{"formula": "Sn4N4At3Br", "sg": "Fmm2", "xc": "rVV10", "lowest optical phonon frequency at Γ (imaginary shown as negative) [1/cm]": 29.80}
{"formula": "HfZr3Au8", "sg": "Immm", "xc": "r²SCAN", "lowest optical phonon frequency at Γ (imaginary shown as negative) [1/cm]": 40.06}
{"formula": "RbLiGa2S4", "sg": "I-4", "case": "+1% biaxial strain in the (100) plane", "xc": "PBEsol", "lowest optical phonon frequency at Γ (imaginary shown as negative) [1/cm]": 59.49}
{"formula": "c-TiS2", "case": "-2.25% (110) biaxial strain", "xc": "PET-MAD-S 1.6+D3(BJ) (machine-learned potential)", "lowest optical phonon frequency at Γ (imaginary shown as negative) [1/cm]": 107.8}
{"formula": "monoclinic In2ScS4Br", "sg": "C2/m, No. 12", "case": "at the lattice parameters of ScBi2S4Br", "xc": "HSE06", "lowest optical phonon frequency at Γ (imaginary shown as negative) [1/cm]": -120.5}
{"formula": "W3Zn2CdGa6", "sg": "Fmmm", "xc": "PBEsol", "lowest optical phonon frequency at Γ (imaginary shown as negative) [1/cm]": 55.76}
{"formula": "rhombohedral Rh3Ca2As", "sg": "R-3m, No. 166", "xc": "PBEsol", "lowest optical phonon frequency at Γ (imaginary shown as negative) [1/cm]": 96.45, "phonon-limited basal-plane resistivity at 300 K [μΩ-cm]": 37.69, "c-axis electron-phonon resistivity at 300 K [μΩ-cm]": 24.41, "electron-phonon coupling constant λ": 0.412, "mean free path le of conduction electrons at 300 K [nm]": 5.855}
{"formula": "Mg2Sc2Ni", "sg": "I4/mmm", "case": "-1% biaxial strain in the (001) plane", "xc": "MACE-MPA-0 (machine-learned potential)", "lowest optical phonon frequency at Γ (imaginary shown as negative) [1/cm]": 96.91}
{"formula": "trigonal Zr3HfC2As2", "sg": "P3m1, No. 156", "xc": "PBEsol", "lowest optical phonon frequency at Γ (imaginary shown as negative) [1/cm]": 91.87, "phonon-limited basal-plane resistivity at 300 K [μΩ-cm]": 51.40, "c-axis electron-phonon resistivity at 300 K [μΩ-cm]": 69.20, "electron-phonon coupling constant λ": 1.040, "mean free path le of conduction electrons at 300 K [nm]": 2.518}
{"formula": "trigonal PtWTa2Se8", "sg": "P3m1, No. 156", "xc": "r2SCAN+rVV10", "lowest optical phonon frequency at Γ (imaginary shown as negative) [1/cm]": 12.10}
{"formula": "RbGaC2O6", "sg": "R-3", "xc": "HSE06", "lowest optical phonon frequency at Γ (imaginary shown as negative) [1/cm]": 79.44}
{"formula": "RuCoAl", "sg": "Cmcm", "case": "-0.8% biaxial strain in the (001) plane", "xc": "r²SCAN", "lowest optical phonon frequency at Γ (imaginary shown as negative) [1/cm]": 52.42}
{"formula": "gamma-Si3N4", "sg": "Fd-3m, No. 227", "xc": "r²SCAN", "lowest optical phonon frequency at Γ (imaginary shown as negative) [1/cm]": 318.7, "lattice thermal conductivity (κxx + κyy + κzz)/3 at 300 K [W m⁻¹ K⁻¹]": 117.4, "Tr(κL)/3 at 300 K with zero isotopic mass variance [W m⁻¹ K⁻¹]": 121.1, "experimental value": "Si3N4 (β, P63/m): thermal conductivity = 0.3 W/(cm K) (ceramic, 298 K, hot-pressed)"}
{"formula": "Co2NiSi3P6", "sg": "C2", "xc": "r²SCAN", "lowest optical phonon frequency at Γ (imaginary shown as negative) [1/cm]": 70.72}
{"formula": "trigonal TiLiNaF6", "sg": "P312, No. 149", "xc": "r²SCAN", "lowest optical phonon frequency at Γ (imaginary shown as negative) [1/cm]": 95.03, "one-third of the trace of the high-frequency dielectric tensor": 2.298, "long-wavelength index of refraction (isotropic average)": 1.516, "birefringence Δn (ne − no)": 0.015}
{"formula": "trigonal LaLi2S3", "sg": "P-3m1, No. 164", "xc": "HSE06", "lowest optical phonon frequency at Γ (imaginary shown as negative) [1/cm]": -32.13}
{"formula": "cubic GaOsMoLi", "sg": "F-43m, No. 216", "case": "at the lattice parameters of LiMoOsAl", "xc": "r²SCAN", "lowest optical phonon frequency at Γ (imaginary shown as negative) [1/cm]": 177.4}
{"formula": "tetragonal Cu4Ti3", "sg": "I4/mmm, No. 139", "case": "-0.5% uniaxial deformation along [001]", "xc": "r²SCAN", "lowest optical phonon frequency at Γ (imaginary shown as negative) [1/cm]": 116.9}
{"formula": "cubic SnRh2Cd", "sg": "Fm-3m, No. 225", "xc": "PBEsol", "lowest optical phonon frequency at Γ (imaginary shown as negative) [1/cm]": 134.0}
{"formula": "CaNi4AsP2", "sg": "P4/mmm", "xc": "PET-OMat-S (machine-learned potential)", "lowest optical phonon frequency at Γ (imaginary shown as negative) [1/cm]": 104.9}
{"formula": "hexagonal PdSrO3", "sg": "P6322, No. 182", "xc": "SevenNet-0 (machine-learned potential)", "lowest optical phonon frequency at Γ (imaginary shown as negative) [1/cm]": 36.19}
{"formula": "HfPd2In", "sg": "Fm-3m", "xc": "rVV10", "lowest optical phonon frequency at Γ (imaginary shown as negative) [1/cm]": 94.61}
{"formula": "Ne", "sg": "Pm-3n", "xc": "r2SCAN+D3(BJ)", "lowest optical phonon frequency at Γ (imaginary shown as negative) [1/cm]": 20.11}
{"formula": "tetragonal NiRhCaSi2", "sg": "I-4m2, No. 119", "case": "+1.2% uniaxial deformation along [110]", "xc": "PBEsol", "lowest optical phonon frequency at Γ (imaginary shown as negative) [1/cm]": 174.6}
{"formula": "Al3NAs2", "sg": "I-4m2", "case": "at 4 GPa", "xc": "PBEsol", "lowest optical phonon frequency at Γ (imaginary shown as negative) [1/cm]": 71.41, "lattice thermal conductivity (κxx + κyy + κzz)/3 at 300 K [W m⁻¹ K⁻¹]": 16.14, "lattice thermal conductivity perpendicular to the c axis at 300 K [W m⁻¹ K⁻¹]": 20.10, "Tr(κL)/3 at 300 K with zero isotopic mass variance [W m⁻¹ K⁻¹]": 16.15}
{"formula": "hexagonal Cu2Ca2PAs", "sg": "P-6m2, No. 187", "xc": "PBEsol", "lowest optical phonon frequency at Γ (imaginary shown as negative) [1/cm]": 92.23}
{"formula": "orthorhombic PtIrRuV", "sg": "Pmmm, No. 47", "case": "at the lattice parameters of VFeIrPt", "xc": "MACE-MPA-0 (machine-learned potential)", "lowest optical phonon frequency at Γ (imaginary shown as negative) [1/cm]": 125.0}
{"formula": "TaNb5Ir2", "sg": "I4/mmm", "xc": "HSE06", "lowest optical phonon frequency at Γ (imaginary shown as negative) [1/cm]": 36.19}
{"formula": "monoclinic In2S3", "sg": "C2/c, No. 15", "xc": "PBEsol", "lowest optical phonon frequency at Γ (imaginary shown as negative) [1/cm]": -45.13}
{"formula": "cubic InAgCuCa", "sg": "F-43m, No. 216", "xc": "HSE06", "lowest optical phonon frequency at Γ (imaginary shown as negative) [1/cm]": 66.30}
{"formula": "NaCl-type SrO", "case": "shear strain of +2.4% between the [001] and [110] directions", "xc": "PET-OMAD-S (machine-learned potential)", "lowest optical phonon frequency at Γ (imaginary shown as negative) [1/cm]": 194.6}
{"formula": "trigonal Al3GaAsSb3", "sg": "P3m1, No. 156", "xc": "MACE-MPA-0 (machine-learned potential)", "lowest optical phonon frequency at Γ (imaginary shown as negative) [1/cm]": 43.34}